Within r²SCAN, CoIr7 in Fm-3m is found to have a modulus of rigidity (G) of 215 GPa and a Young's modulus of 534 GPa. Bi$_{3}$Sb$_{5}$Te$_{2}$Se$_{7}$S$_{3}$ in P2$_{1}$/m, monoclinic was studied in r2SCAN+rVV10, where its modulus of rigidity (G) equals 16 GPa and its Young's modulus equals 39 GPa. Within r²SCAN, TaMn$_{3}$Pd$_{12}$ in P4/mmm, tetragonal is found to have a modulus of rigidity (G) of 71 GPa and a Young's modulus of 187 GPa. Mn$_{2}$Fe$_{5}$ in P$\bar{1}$, triclinic was studied in r²SCAN, where its modulus of rigidity (G) equals 60 GPa and its Young's modulus equals 154 GPa. Within r²SCAN, Ra$_{2}$CaMoO$_{6}$ in Fm$\bar{3}$m, cubic is found to have a modulus of rigidity (G) of 68 GPa and a Young's modulus of 172 GPa. MnRhTe in F$\bar{4}$3m, cubic was studied in r²SCAN, where its modulus of rigidity (G) equals 29 GPa and its Young's modulus equals 81 GPa. Within r²SCAN, CdTlAs in R$\bar{3}$m, rhombohedral is found to have a modulus of rigidity (G) of 14 GPa and a Young's modulus of 35 GPa. Within r²SCAN, zinc aluminum selenide in P3m1, trigonal is found to have a modulus of rigidity (G) of 23 GPa and a Young's modulus of 58 GPa. WCrTc$_{2}$ in Fm$\bar{3}$m, cubic was studied in r²SCAN, where its modulus of rigidity (G) equals 125 GPa. Within r²SCAN, RuPd$_{15}$Be$_{16}$ in Fm$\bar{3}$m, cubic is found to have a modulus of rigidity (G) of 87.6 GPa and a Young's modulus of 228 GPa. Sn$_{3}$Te$_{2}$S$_{10}$ in C2/m, monoclinic was studied in r2SCAN+rVV10, where its modulus of rigidity (G) equals 18 GPa and its Young's modulus equals 47 GPa. Within r2SCAN+U, Fe9O14 in P-1 is found to have a modulus of rigidity (G) of 86 GPa and a Young's modulus of 224 GPa. Ni2CdPb in Fm-3m was studied in r2SCAN+rVV10, where its modulus of rigidity (G) equals 33 GPa and its Young's modulus equals 90 GPa. InRuO$_{4}$ in I4$_{1}$md, tetragonal was studied in r²SCAN, where its modulus of rigidity (G) equals 58 GPa and its Young's modulus equals 159 GPa. Mn$_{2}$RhO$_{6}$ in P4$_{2}$/mnm, tetragonal was studied in r²SCAN, where its modulus of rigidity (G) equals 112 GPa and its Young's modulus equals 295 GPa. CaZnMnN$_{2}$ in P3m1, trigonal was studied in r²SCAN, where its modulus of rigidity (G) equals 75 GPa and its Young's modulus equals 188 GPa. Within r2SCAN+U, BaMnF$_{6}$ in R$\bar{3}$m, rhombohedral is found to have a modulus of rigidity (G) of 27 GPa and a Young's modulus of 71 GPa. Li$_{2}$CaC$_{4}$ in Pnma, orthorhombic was studied in r²SCAN, where its modulus of rigidity (G) equals 24 GPa and its Young's modulus equals 63 GPa. Cu2In2O5 in Pna21 was studied in r²SCAN, where its modulus of rigidity (G) equals 58 GPa and its Young's modulus equals 154 GPa. CoPd$_{5}$Pb$_{2}$Bi$_{2}$Se$_{4}$ in C2, monoclinic was studied in r²SCAN, where its modulus of rigidity (G) equals 16 GPa and its Young's modulus equals 43 GPa. Cu$_{2}$TcO$_{3}$ in P6$_{3}$/mcm, hexagonal was studied in r2SCAN+U, where its modulus of rigidity (G) equals 29 GPa and its Young's modulus equals 82 GPa. Sc$_{6}$Ni$_{8}$Ru$_{8}$Si$_{7}$ in Fm$\bar{3}$m, cubic was studied in r²SCAN, where its modulus of rigidity (G) equals 88 GPa and its Young's modulus equals 228 GPa. Within r²SCAN, Mn$_{5}$ZrO$_{8}$ in C222$_{1}$, orthorhombic is found to have a modulus of rigidity (G) of 42 GPa and a Young's modulus of 114 GPa. Within r2SCAN+rVV10, Sc$_{3}$HO$_{2}$S$_{2}$ in P3m1, trigonal is found to have a modulus of rigidity (G) of 83 GPa and a Young's modulus of 207 GPa. Within r2SCAN+U, zircon-type gadolinium chromate(V) is found to have a modulus of rigidity (G) of 46 GPa and a Young's modulus of 124 GPa. Within r²SCAN, GdBiO$_{3}$ in P6$_{3}$/mmc, hexagonal is found to have a modulus of rigidity (G) of 44 GPa and a Young's modulus of 119 GPa. ordered SnTe$_{0.5}$S$_{0.5}$ in R$\bar{3}$m, rhombohedral was studied in r2SCAN+rVV10, where its modulus of rigidity (G) equals 31 GPa and its Young's modulus equals 78 GPa. ordered Cr$_{2}$Se$_{1.5}$S$_{1.5}$ in Cmc2$_{1}$, orthorhombic was studied in r2SCAN+rVV10, where its modulus of rigidity (G) equals 48 GPa and its Young's modulus equals 116 GPa. YPtGe in Pnma, orthorhombic was studied in r²SCAN, where its modulus of rigidity (G) equals 61 GPa and its Young's modulus equals 158 GPa. CrTcOF5 in P2/c was studied in r2SCAN+U, where its modulus of rigidity (G) equals 45 GPa and its Young's modulus equals 99 GPa. hexagonal Pd$_{2}$Ge was studied in PBEsol, where its modulus of rigidity (G) equals 44 GPa and its Young's modulus equals 121 GPa. Al2AsP in I-42d was studied in r²SCAN, where its modulus of rigidity (G) equals 48 GPa and its Young's modulus equals 121 GPa.